Task: estimate the DFT-r2SCAN result for ZrOsAs [P-62m, no. 189].
Answer: DOS at the Fermi level (SOC included) 0.60 per eV per atom

Task: estimate the DFT-r2SCAN result for BaPt [P63/mmc].
Answer: real permittivity ε′ at 633 nm 2.8 and imaginary permittivity ε″ at 633 nm 6.8

Q: What does DFT-HSE06 give for NiFe(PO<sub>4</sub>)<sub>2</sub> [P2<sub>1</sub>/m, no. 11]?
A: The calculated band gap is 1.42 eV.

Task: estimate the r2SCAN+rVV10 result for SrCaSe<sub>2</sub> [R-3m, no. 166].
Answer: electron effective mass m<sub>n</sub>* (density of states) 0.99 m0, effective density of states in the conduction band at 300 K 2.5e+19 cm^-3, E<sub>CB2</sub> − E<sub>CB1</sub> 2.42 eV, hole effective mass 0.79 m0, hole DOS effective mass 1.2 m0 and N<sub>V</sub> (300 K) 3.2e+19 cm^-3

Q: What does DFT-r2SCAN give for Ba<sub>2</sub>CuPtO<sub>6</sub> [P-3m1, no. 164]?
A: The formation energy is -1.63 eV atom⁻¹.

Q: What does r2SCAN shifted to the HSE06 gap give for Ra2GdNpO6 [Fm-3m]?
A: The refractive index extrapolated to infinite wavelength is 2.00, the high-frequency dielectric constant ε<sub>∞</sub> is 3.98, the RI at 589 nm is 2.03, the Abbe's number is 36, the photon energy at which the direct absorption coefficient reaches 1 μm⁻¹ is 3.52 eV and the calculated absorption onset energy minus bandgap is 0.45 eV.

Q: What does DFT-r2SCAN give for Zr<sub>2</sub>CuP [Amm2, no. 38]?
A: The bulk modulus is 153 GPa.

Q: What does r2SCAN+rVV10 give for Sr<sub>2</sub>PdBi<sub>3</sub> [Pmm2, no. 25]?
A: The calculated band gap is 0.00 eV.

Q: What does DFT-HSE06 give for C<sub>10</sub>H<sub>11</sub>NTe [P-1, no. 2]?
A: The calculated band gap is 3.77 eV.

Task: estimate the r2SCAN+rVV10 result for Tl<sub>3</sub>La<sub>2</sub>YS<sub>6</sub> [C2/m, no. 12].
Answer: splitting of the top two valence bands 1.04 eV

Q: What does r2SCAN with spin–orbit coupling give for lead(II) metasilicate [P2/c, no. 13]?
A: The VB spin splitting is 0.00 meV, the α (VB spin splitting) is 0.00 eV Å, the spin splitting Δ<sub>CB</sub> is 0.00 meV and the CB spin-splitting coefficient α is 0.00 eV Å.

Q: What does r2SCAN+rVV10 give for C<sub>14</sub>H<sub>12</sub>Cl<sub>6</sub>Si<sub>2</sub> [P-1, no. 2]?
A: The n(Si 3p) per atom summed over filled states is 1.9, the n(C 2p) per atom summed over filled states is 3.2, the n(H 1s) per atom summed over filled states is 0.7, the normalized first moment of the occupied H 1s projected density of states about the VBM is -5.17 eV, the n(Cl 3p) per atom summed over filled states is 5.4 and the normalized first moment of the occupied Cl 3p projected density of states about the VBM is -3.14 eV.

Task: estimate the r2SCAN+rVV10 result for PdCr<sub>2</sub>Te<sub>4</sub> [Fd-3m, no. 227].
Answer: DOS at the Fermi level (SOC included) 0.42 per eV per atom

Q: What does DFT-r2SCAN give for ZrV<sub>8</sub>W<sub>3</sub> [P3m1, no. 156]?
A: The shear modulus μ is 78.3 GPa, the E-modulus is 210 GPa, the Poisson's ratio is 0.34, the calculated density is 9.93 g/cm^3, the bulk modulus B is 218 GPa and the A^U is 0.07.

Task: estimate the r2SCAN+U result for Ba<sub>2</sub>CuMn<sub>2</sub>F<sub>14</sub> [C2/c, no. 15].
Answer: n(Ba 5p) per atom summed over filled states 6.0, normalized first moment of the occupied Ba 5p projected density of states about the VBM -9.47 eV, n(Cu 3d) per atom summed over filled states 9.1, normalized first moment of the occupied Cu 3d projected density of states about the VBM -2.13 eV, n(Mn 3d) per atom summed over filled states 4.6 and normalized first moment of the occupied Mn 3d projected density of states about the VBM -4.18 eV

Task: estimate the r2SCAN+rVV10 shifted to the HSE06 gap result for stannous hydrogen phosphate [P2<sub>1</sub>/c, no. 14].
Answer: refractive index at 589 nm in a direction 20° from the a axis 1.86, refractive index along the b axis at 589 nm 1.87 and refractive index at 28° from [001] at a wavelength of 589 nm 1.90